formula & symmetry & case & method & remark & result \\
\hline
initially bare rutile-phase GeO2(110) with O replaced by Br (2 Br per O) at an areal density of 5.6 O nm⁻² & - & lateral cell area of 1.07 nm² & r2SCAN+rVV10 & a rebuilt layer, which a real surface needn't reach; sensitive to the slab's thickness & number of cleaved back bonds in the supercell 22 \\
TiAlN2 & I4_1/amd & substitutional Be impurity at the Ti site, chemically ordered alloy & PBEsol on r2SCAN geometries & not checked against measurements & solution energy of Be relative to bulk Be and bulk Ti 2.20 eV \\